Computed values

- Mg₂Au₅Ga [No. 139]: r2SCAN meta-GGA bandgap calculated with spin–orbit coupling (SOC) 0.00 eV
- La₆Sn₂ON [No. 225]: r2SCAN+rVV10 bandgap calculated with spin–orbit coupling (SOC) 0.00 eV